formula	space group	system	method	remark	result
Li3RuO4	P2/c, #13	-	r2SCAN	-	shortest Ru–O bond length 1.87 angstrom; shortest Li–O bond length 2.03 angstrom
KMnGa2(PO4)3·2H2O	C2/c	-	r2SCAN+U and HSE06	-	highest longitudinal-optic (LO) polar mode frequency 3546 cm⁻¹
HgGa4As4Se	R3m, #160	n-type conduction	r2SCAN with spin–orbit coupling	The undoped crystal's own electrons and holes change the coefficient by 10 μV/K or more up to 10¹⁸ per cm³ at 900 K, and the second set's often at heavier doping and lower temperature too. Those values hang on the gap, and on giving electrons and holes the same relaxation time. r2SCAN usually makes a gap too narrow. HSE06 gives these bands a gap of 0.90 eV	S at carrier concentration 1e+18 cm⁻³ and T = 900 K -243 μV/K; S at carrier concentration 1e+19 cm⁻³ and T = 900 K -125 μV/K
NiCr2TiO6	R3, #146	at 600 K	r2SCAN+U	-	κ_lat (a axis) 8.8 W m⁻¹ K⁻¹; κL along b 8.8 W m⁻¹ K⁻¹; κ_lat (c axis) 8.8 W m⁻¹ K⁻¹
MnVF4	Cmmm, #65	-	r2SCAN+U	-	average on-site harmonic force constant for manganese 165 N/m; average on-site harmonic force constant for vanadium 244 N/m; average on-site harmonic force constant for fluorine 107 N/m
Pd(BF4)F	P4/n, #85	-	HSE06	-	electronic dielectric constant 2.46; refraction index 1.57; optical anisotropy Δn 0.269; R (below Eg) 0.049; optical polarizability 6.85 Å³ per formula unit
MgGeIrO6	P-31c, #163	-	r2SCAN	without LO-TO splitting	top zone-centre optical mode 724 cm⁻¹
La3Si2O7Cl3	P21, #4	-	r2SCAN	-	αe 18.1; Fröhlich coupling constant α for holes 8.31; effective longitudinal optical phonon frequency 45 meV